Computed values

When Si: the Si(001) surface with 3 N and 2 H added, structure 5b5701 is calculated with r2SCAN, the ΔE vs. initial structure is -0.86 eV.

When W₂ReSi₆ (Immm, orthorhombic) is calculated with PBEsol, the magnetization M is 0.00 μ_B/atom.

We ran r2SCAN+rVV10 on LaRhGe (Pmmn, orthorhombic) and found that its formation enthalpy is -0.95 eV/atom.

When CaPtBi (F-43m, cubic) is calculated with r2SCAN+rVV10, the magnetization M is 0.00 μ_B/atom.

When Cs₃TlV₂O₆F₂ (P2₁/m, monoclinic) is calculated with r2SCAN, the density is 4.69 g/cc, the decomposition energy (negative if stable) is 17 meV/atom and the energy of cohesion is 4.78 eV/atom.

When Pd on Rh(100), at 412 K and 0.02 ML/s is calculated with PBE barriers and bonds in kinetic Monte Carlo, the log₁₀ of the island number density in cm⁻² is 12.37 and the bare seed fraction at 1 ML is 13.6 %.

When Si(111) terminated with 2/3 I and 1/3 OCH₃ under −1.5% strain is calculated with LDA, the grafting energy is -0.657 eV per site, the E_vac − E_VBM is 4.62 eV and the surface electron affinity is 4.28 eV.

When N-wollastonite (YSiO₂N) (C2/c, monoclinic) is calculated with HSE06, the computed E_gap is 5.71 eV.